Computed values

LaIrIn2Te (No. 123), 193Ir Mössbauer effect; r2SCAN+rVV10; isomer shift against Ir metal (Ir): 1.29 mm/s
Ba3TiIr2O9 (P63/mmc), 193Ir Mössbauer spectrum; r2SCAN; isomer shift against Ir metal (Ir): -1.01 mm/s